DFT results

| Crystal | Case | Method | Remark | VBM relative to the vacuum level above [eV] | Conduction band edge with respect to the vacuum level above the slab [eV] |
|---|---|---|---|---|---|
| 4-layer MoS2 nanosheet in an AbA-BcB-CaC-BcB arrangement | stacking listed bottom to top, anions in uppercase | DFT-LDA | not checked against measurements | -5.397 | -4.557 |